Crystal & Space group & System & Functional & Remark & Defect formation energy [eV] \\
\hline
NbTi$_3$Si$_4$ & Pmmm & neutral Si on the Nb site, 32-atom cell, μ$_i$ = μ$_i$(pure element) & DFT (PBEsol) & doubtful: it includes the strain energy of another functional's geometry & 0.94 \\
GaAl$_3$O$_6$ & Cm & neutral O vacancy (site 1 of 6), 30-atom cell, μ$_i$ = μ$_i$(pure element) & DFT (r2SCAN) & doubtful: it includes the strain energy of another functional's geometry & 5.44 \\
PdTe2 & P-3m1 & neutral Pd interstitial, 27-atom cell, Te-rich & MACE-MPA-0 (machine-learned potential) & - & 0.96 \\
HfTiSSe$_3$ & P3m1 & neutral S vacancy, 24-atom cell, μ$_i$ = μ$_i$(pure element) & PBE+D3(BJ) & - & 3.10 \\
germanium(IV) nitride & I$\bar{4}$3d & neutral Ge interstitial, 28-atom host supercell, Ge-rich regime & MACE-MPA-0 (machine-learned potential) & - & 6.93 \\
KLaTi$_2$O$_6$ & Amm2 & neutral O vacancy (site 3 of 3), 30-atom cell, μ$_i$ = μ$_i$(pure element) & SevenNet-0+D3(BJ) (machine-learned potential) & - & 4.48 \\
LaPdGa$_3$ & I$\bar{4}$m2 & neutral La vacancy, 25-atom cell, μ$_i$ = μ$_i$(pure element) & DFT (PBE) & doubtful: it includes the strain energy of another functional's geometry & 3.72 \\
Zr$_4$Ru$_2$N & Fd$\bar{3}$m & neutral O at an interstitial site, 28-atom cell, μ$_i$ = μ$_i$(pure element) & DFT (PBEsol) & - & -4.75 \\
Ge$_2$Si$_5$ & P1 & neutral Si vacancy (site 4 of 10), 28-atom host supercell, Ge-rich regime & DFT (PBEsol) & - & 2.74 \\
niobium disulphide & - & neutral S on the Nb site in a sheet, 36-atom host supercell, S-rich regime & PET-OMat-S (machine-learned potential) & - & 1.45 \\
CoFe & P4/mmm & neutral Fe on the Co site, in-plane strain: -3.6% biaxial, plane: (001), cell size: 32 atoms, μ_Co at the Co-rich limit & DFT (PBEsol) & - & 0.02 \\
In$_4$GaAs$_5$ & Cm & neutral Ga on the In site (site 3 of 4), 30-atom cell, μ$_i$ = μ$_i$(pure element) & DFT (PBE) & doubtful & -0.16 \\
antimony selenide iodide & Pnma & neutral Se vacancy, 24-atom cell, μ$_i$ = μ$_i$(pure element) & SevenNet-0 (machine-learned potential) & doubtful: it includes the strain energy of another functional's geometry & 0.95 \\
TaWS2Se2 & P3m1 & neutral Ta-on-W antisite, 24-atom cell, from the pure elements & r²SCAN+D3(BJ) & - & -0.95 \\
YSc$_6$AlN$_8$ & C2/m & neutral N vacancy (next to 1 Al, 4 Sc and 1 Y), 32-atom cell, μ$_i$ = μ$_i$(pure element) & DFT (PBE) & - & 3.10 \\
WMo3Se4Te4 & P3m1 & neutral Te vacancy (site 3 of 4), 36-atom cell, from the pure elements & rVV10 & - & 2.10 \\
gallium(III) antimonide & - & neutral Sb vacancy, 32-atom host supercell, Sb-rich regime & DFT (r2SCAN) & doubtful & 3.62 \\
hafnium zirconate & Cmmm & neutral Hf vacancy, 24-atom cell, μ$_i$ = μ$_i$(pure element) & RPBE & doubtful: it includes the strain energy of another functional's geometry & 16.36 \\
KInP$_2$S$_7$ & C2 & neutral S vacancy (site 2 of 4), 33-atom cell, μ$_i$ = μ$_i$(pure element) & PET-MAD-S 1.6 (machine-learned potential) & - & 1.25 \\
ZnSb2O6 & P42/mnm & neutral O vacancy (site 2 of 2), 36-atom cell, from the pure elements & DFT (PBEsol) & - & 3.45 \\
aluminium nitride & - & neutral N vacancy, in-plane strain: +1% biaxial, plane: (0001), cell size: 36 atoms, μ_Al at the Al-rich limit & DFT (PBEsol) & - & 3.08 \\
PdCd3 & Pm-3m & neutral Cd vacancy, 32-atom cell, Pd-rich & DFT (r2SCAN) & - & 0.20 \\
SnSi4C5 & Cm & neutral Si vacancy (site 1 of 4), 30-atom cell, from the pure elements & SevenNet-l3i5 (machine-learned potential) & - & 7.04 \\
SnSi$_5$Ge$_6$ & Pm & neutral Ge on the Si site (site 4 of 5), 24-atom cell, μ$_i$ = μ$_i$(pure element) & LAK & doubtful: it includes the strain energy of another functional's geometry & -0.03 \\
GeSi5N8 & Pm & neutral N vacancy (site 5 of 8), 28-atom cell, from the pure elements & PET-OMat-S (machine-learned potential) & - & 4.98 \\
Mg$_2$Hg$_2$ZnTe$_5$ & Cm & neutral Mg interstitial, 30-atom cell, μ$_i$ = μ$_i$(pure element) & RPBE & doubtful: it includes the strain energy of another functional's geometry & 0.20 \\
sillimanite (Al$_2$SiO$_5$) & - & neutral Al vacancy (4-fold site), 32-atom cell, μ$_i$ = μ$_i$(pure element) & DFT (PBEsol) & - & 12.98 \\
WMoN$_2$ & P6$_3$/mmc & neutral Mo on the W site, 32-atom cell, μ$_i$ = μ$_i$(pure element) & DFT (LDA) & doubtful: it includes the strain energy of another functional's geometry & -0.53 \\
CdZn$_2$O$_3$ & P6$_3$mc & neutral Zn vacancy (site 1 of 2), 48-atom cell, μ$_i$ = μ$_i$(pure element) & MACE-MPA-0 (machine-learned potential) & - & 4.50 \\
WSeTe & P3m1 & neutral Se vacancy (site 4 of 4), 36-atom cell, μ$_i$ = μ$_i$(pure element) & optB88-vdW & doubtful: it includes the strain energy of another functional's geometry & 3.11 \\
Sn$_3$SiC$_4$ & P$\bar{4}$3m & neutral Si vacancy, 32-atom cell, μ$_i$ = μ$_i$(pure element) & MACE-MPA-0 (machine-learned potential) & - & 5.56 \\
W$_4$GeSi$_7$ & Amm2 & neutral Si vacancy (site 5 of 5), 24-atom cell, μ$_i$ = μ$_i$(pure element) & PET-OMAD-S (machine-learned potential) & - & 2.58 \\